According to r2SCAN, a dilute Rh solute in Pt2Si3 [P63/mmc] has a solution energy of Rh on the Pt site of -1.57 eV, a solution energy of Rh on the Pt site at saturation of 0.47 eV, a ΔV per Rh-for-Pt substitution of -2.5 Å3 and a binding energy between a vacancy and substitutional rhodium on the platinum site of -0.19 eV.